Simulation summary

Bi2Sb2STe5 (R3m) by rVV10 => computed electronic band gap 0.24 eV